Mn3 Te8 V1, Cr(Mn) center in a sheet, 1 of 9 replaced by optB88-vdW → average DOS within approximately ±0.4 eV of the Fermi level 0.503 states/eV per atom, near-E_F spin polarization 39.42 %, maximum local spin moment 3.127 μB
Ni3 Pt3 Ti2 [Pmmm], neutral Ti(Pt) center (next to 6 Ni, 2 Pt and 4 Ti), supercell size: 32 atoms by vdW-DF2 → average DOS within approximately ±0.4 eV of the Fermi level 0.615 states/eV per atom, near-E_F spin polarization 0.72 %, M_tot per cell 0.903 μB, maximum local spin moment 0.369 μB
L12 TaRh3 [Pm-3m], Cu substituting for Ta, 1 in 8 by r²SCAN → average DOS within approximately ±0.4 eV of the Fermi level 0.693 states/eV per atom
Sr1 Zn3 [Pmmn], Mg(Zn) center (site 1 of 2), 16.7% Mg doping by MS-B86bl → average DOS within approximately ±0.4 eV of the Fermi level 0.502 states/eV per atom
xifengite (Fe5Si3), Cu(Fe) center (8-fold site), 1 of 20 replaced by PBEsol → average DOS within approximately ±0.4 eV of the Fermi level 0.901 states/eV per atom, near-E_F spin polarization -29.82 %, M_tot per cell 25.72 μB, maximum local spin moment 1.649 μB
Ag1 Ca2 O6 Te1 [P1], S(O) center (site 4 of 6), 1 of 18 replaced by r²SCAN → average DOS within approximately ±0.4 eV of the Fermi level 0.250 states/eV per atom
VCoAs [Pnma], Hf substituting for V, 1 in 8 by r²SCAN (remark: doubtful) → average DOS within approximately ±0.4 eV of the Fermi level 0.532 states/eV per atom, near-E_F spin polarization 33.39 %, M_tot per cell 6.93 μB, maximum local spin moment 1.674 μB
Au1 Ca2 N1 Pt1 [P4/mmm], neutral V(N) center, supercell size: 30 atoms by HSE06 → average DOS within approximately ±0.4 eV of the Fermi level 0.334 states/eV per atom
TiMo3S7Se [Pm] by LDA → average DOS within approximately ±0.4 eV of the Fermi level 0.336 states/eV per atom
Ba6 F2 N1 O3 [C2/m], neutral V(Ba) center (site 2 of 2), supercell size: 36 atoms by PBEsol → average DOS within approximately ±0.4 eV of the Fermi level 0.137 states/eV per atom
Ti3TaC2As2 [P3m1] by OFR2 → average DOS within approximately ±0.4 eV of the Fermi level 0.454 states/eV per atom
Ag5 O6 Pb2 [P-31m] by r2SCAN+rVV10 → average DOS within approximately ±0.4 eV of the Fermi level 0.101 states/eV per atom